DFT results

Compound, Symmetry, Case, Functional, Remark, Result
Zr4CN2, "I-4m2, #119", -, LAK, doubtful: it includes the strain energy of another functional's geometry, energy of formation -1.33 eV/atom
VMo2, P-3m1, -, r2SCAN, -, lattice constant a 4.364 Å; lattice constant c 2.691 Å; density 9.088 g/cm³; mean distance to the nearest neighbour 2.671 Å; mean distance from V to its 8 nearest neighbours 2.681 Å
TiCo2Cu, "P4/mmm, #123", -, PBEsol, -, energy of formation -0.24 eV/atom
InGaSSe2, -, two-dimensional (2D) nanosheet, LAK, doubtful, electron affinity 3.71 eV
Pt5Sn, Cmmm, -, PET-OMat-S (machine-learned potential), -, bulk modulus 207 GPa
rock-salt mercury(II) selenide, -, -, PBEsol, -, density of states within about 0.4 eV of the Fermi level 0.456 states/eV per atom
CrSCl (chromium thiochloride), -, "two-dimensional (2D) nanosheet, two monolayers in the same orientation, chlorine above chromium", LDA, -, net moment 1.00 μB/atom
Ti2Ta2NbWCo2, "P-4m2, #115", "m/n superlattice, m = 1, n = 1", PET-OMat-S (machine-learned potential), -, volume 15.4 Å³/atom
V2Rh, "C2/m, #12", -, PBEsol, -, elastic Debye temperature 436.2 K
LiNaNb2Se6, "Amm2, #38", -, PBEsol, -, volume 31.9 Å³/atom
Gd2SbO2, "I4/mmm, #139", -, SOGGA, doubtful: it includes the strain energy of another functional's geometry, energy of formation -2.72 eV/atom
Nb2PB, "P6_3/mmc, #194", -, rSCAN, -, density of states within about 0.4 eV of the Fermi level 0.260 states/eV per atom
BaSrMgZnN, Pmmm, 1 + 1 superlattice, HSE06, -, density of states within about 0.4 eV of the Fermi level 0.568 states/eV per atom
Ti4MnCr, "Cmmm, #65", "m/n superlattice, m = 1, n = 1", WC, -, density of states within about 0.4 eV of the Fermi level 1.528 states/eV per atom
TiRh4ZnCdAl, "P4mm, #99", "m/n superlattice, m = 2, n = 2", r2SCAN, -, energy of formation -0.72 eV/atom
ordered Cd0.5Hg0.5S, "R3m, #160", -, PET-OMat-S (machine-learned potential), -, volume 26.6 Å³/atom